According to r2SCAN with spin–orbit coupling, Rb3ScAs2 (Ibam) has a valence spin splitting of 0.00 meV, a valence spin splitting coefficient α of 0.00 eV Å, a conduction spin splitting of 0.00 meV and a conduction spin splitting coefficient α of 0.00 eV Å.

According to r2SCAN+rVV10, Cs3La2SmS6 (C2/m) has an electron effective mass of 0.56 m_e.